rutile tin dioxide, N-N pair (NO–NO), in its lowest form at each charge by DD-r2SCAN (remark: the supercell may bias an open shell's anisotropy; not checked against measurements) → slope of the formation energy with tensile biaxial strain in the (001) plane (charge -1, Fermi level at the valence band top) -102 meV/%, slope of the formation energy with tensile strain under uniaxial stress along [100] (charge -1, Fermi level at the valence band top, minimum over orientations) -31 meV/%, slope of the formation energy with tensile strain under uniaxial stress along [100] (charge -1, Fermi level at the valence band top, maximum over orientations) -10 meV/%
glassy InGaZnO4, O atom (bonded to 1 Ga and 2 Zn at 1.81 to 1.93 Å), defect-free, quenched sample 1 by r2SCAN with semicore states (remark: such values missed their lab check; a learned potential made the glass; the sign means little, as η is near 1) → quadrupole coupling C_Q of ¹⁷O 3.89 MHz
substitutional N at the Al site 2.7 Å below the Al-terminated γ-TiAl(110) surface, indices of the four-atom cell, N relaxes off the site by rev-vdW-DF2 (remark: metastable, as a structure with a displaced host atom lies lower) → height of N above the clean surface's top atoms -2.71 Å, displacement of N from the lattice site 2.13 Å, distance from N to the nearest Al 2.00 Å, distance from N to the nearest Ti 2.01 Å, Bader charge of N -1.89 e, largest displacement of a host atom 0.11 Å
gas-phase dissociation n-C4F9 → n-C3F7 + CF2, parent molecule: nonafluorobutyl radical by r2SCAN-D4//ωB97X-D3(BJ) (remark: not checked against measurements) → bond dissociation energy at 0 K 2.36 eV
monoclinic HfO2(001) hydroxylated to 7.6 bridged OH groups/nm², surface O atom (bonded to 2 Hf, and to Si of the adsorbate; level with the adsorbate-free surface's top heavy atom) beside the adsorbed product of the step O-H* + SiMe3(NMe2) → O-SiMe3* + HNMe2, coverage 0.95 per nm² by r2SCAN+rVV10 (remark: the product may have lower forms) → shortest bond length O-Hf 2.13 Å, longest bond length O-Hf 2.19 Å, bond length O-Si (to the adsorbate) 1.66 Å
conversion of adsorbed Al(CH3)3Br and adsorbed ScBr2 into adsorbed Al(CH3)2Br and adsorbed Sc(CH3)Br2 on Al/Sc-terminated Al3Sc(111) by optB88-vdW//rev-vdW-DF2 (remark: the same calculation in rev-vdW-DF2 missed its lab check; an adsorbate has partly split; the saddle is only one stage's, and another may be higher; DFT didn't follow the whole path) → activation barrier from the separately adsorbed reactants 0.17 eV
a-GaZnO_x (Ga:Zn = 5:1) by r2SCAN (remark: a learned potential made the glass) → electronic dielectric constant 3.56, density 5.20 g/cm³
a shorted capacitor of polar (Pca21) Hf0.5Zr0.5O2 (001) between Pd(111) electrodes, 8 cation planes thick, ordered alloy, fcc Pd strained to fit the film, abrupt single-domain model, polarization counted from cubic fluorite by RPBE on r2SCAN+rVV10 geometries (remark: the same calculation in r2SCAN+rVV10 missed its lab check; the electrode is strained by up to 5.4%; includes any change in the interface's bonding) → change in the electron barrier on polarization switching (pointing away from the electrode minus toward it) -0.30 eV
β-Ga2O3 in C2/m, N on O's site next to a vacancy of O, charge 0, spin 1/2, on the O site with 3 Ga at a mean 1.91 Å and the O site with 4 Ga at a mean 2.01 Å, about Cs symmetry, nucleus: Ga with 3 O at 1.85 to 1.88 Å, with the most spin by PBEsol on HSE06 geometries (remark: this charge is never the stable one) → quadrupole coupling eQVzz/h of ⁶⁹Ga 24.9 MHz, net spin on the atom (in its Voronoi cell) 0.393 electrons
gaseous O2, 10 Pa in 100 Pa of N2 by unimolecular rate theory on ωB97M-V//PBE0-D3(BJ) (remark: this method missed its lab check on main-group rates; unsure, as CCSD(T) disagrees) → log10 of an upper bound on the total one-step unimolecular decomposition rate in s⁻¹ (100 °C) -63.1, log10 of an upper bound on the total one-step unimolecular decomposition rate in s⁻¹ (200 °C) -48.3, log10 of an upper bound on the total one-step unimolecular decomposition rate in s⁻¹ (300 °C) -38.7, log10 of an upper bound on the total one-step unimolecular decomposition rate in s⁻¹ (400 °C) -32.0
bare Cu(111), reaction RuO4 → RuO3* + O* (dissociative adsorption), 0.88 nm² cell by rev-vdW-DF2//r2SCAN+rVV10 (remark: r2SCAN+rVV10 missed its lab check on barriers; a higher saddle may lie on the way; a structure isn't fully relaxed; the saddle covers only a later part of the step) → activation barrier (from the adsorbed state) 0.75 eV, transition-state energy (relative to the separated reactants) -1.83 eV, reverse barrier 0.14 eV
reactant complex of the gas-phase reaction Hf(MeCp)2(CH3)2 + HOSiH2OSiH2OH → Hf(OSiH2OSiH2OH)(MeCp)2(CH3) + CH4, singlet; second reactant: a molecular model of a pair of neighbouring silanols; surface modeled: silica by ωB97X-D3(BJ) → Hf-C distance (bond that the reaction breaks) 2.27 Å, Hf-C Mayer bond order (bond that the reaction breaks) 1.03, H-O distance (bond that the reaction breaks) 0.96 Å, H-O Mayer bond order (bond that the reaction breaks) 0.91, Hf-O distance (bond that the reaction forms) 4.56 Å, Hf-O Mayer bond order (bond that the reaction forms) 0.00